DFT results

According to GW (G0W0@PBE), tetragonal BaTiO3 (P4mm) has a theoretical band gap E_g of 3.33 eV. As measured, it has a band gap of 3.3 eV (perovskite, approximate). According to HSE06@PBE, a sheet of SiP (+2% biaxial strain in its plane) has an IP of 6.11 eV. According to DFT (PBEsol), RhCo4 (R-3m) (+0.5% uniaxial strain along [0001]) has a lattice parameter along the a axis of 2.528 Å, a c-axis lattice parameter of 30.51 Å, a ρ of 9.991 g/cm^3, a mean nearest-neighbor separation of 2.452 Å, a shortest Co nearest-neighbour distance of 2.433 Å and a largest Co–ligand distance in the first coordination shell of 2.593 Å. According to DFT (PBEsol), HfSb2SrTe2 (P4mm) ((100) plane strained biaxially by -1.5%) has a min. optical phonon freq. at Γ (imag. as negative) of 47.95 cm⁻¹.